First-principles data

compound	space group	functional	bulk modulus [GPa]
Zn$_2$HgBeMg$_2$Te$_6$	C2	HSE12s	45